Simulation summary

La5Si3(11-22) [P63/mcm, No. 193]; DFT (LDA); surface energy: 0.93 J/m²
Ti3MoB4(10-1) [Pm, No. 6]; DFT (r2SCAN); surface energy: 3.36 J/m²
Nb3AlC2(20-21) [P63/mmc, No. 194]; DFT (LDA); surface energy: 2.62 J/m²
CaPt5(21-30) [P6/mmm, No. 191]; DFT (r2SCAN); surface energy: 1.69 J/m²
diopside (CaMgSi2O6) [C2/c], (11-1) surface; DFT (r2SCAN); surface energy: 1.22 J/m²
vulcanite CuTe(001); r²SCAN+rVV10; surface energy: 0.18 J/m²
HfZrN(111) [Pmn21, No. 31]; DFT (r2SCAN); surface energy: 2.13 J/m²
γ-MoC [P-6m2], (10-11) surface; DFT (r2SCAN); surface energy: 3.51 J/m²
Ni3Sn4(10-1) [C2/m, No. 12], treated as non-magnetic; DFT (r2SCAN); surface energy: 1.02 J/m²
K6MnTe4(10-10) [P63mc, No. 186]; r²SCAN+rVV10; surface energy: 0.29 J/m²
Sn4P3(10-14) [R-3m, No. 166]; DFT (r2SCAN); surface energy: 0.44 J/m²
LiTi4N5(201) [C2/m, No. 12]; DFT (r2SCAN); surface energy: 1.39 J/m²
Ta5Ga3(111) [I4/mcm, No. 140]; DFT (r2SCAN); surface energy: 2.65 J/m²
NiAl2O4 [Imma], (110) surface; r²SCAN+U; surface energy: 1.48 J/m²
Pd3Au5 [Cmmm], (111) surface; RPBE; surface energy: 0.88 J/m²
La3Ni4Al7(112) [C2/m, No. 12], treated as non-magnetic; r²SCAN+rVV10; surface energy: 1.31 J/m²